1. zinc-blende indium bismuthide, (100) slab: r2SCAN+rVV10 surface energy 0.49 J/m2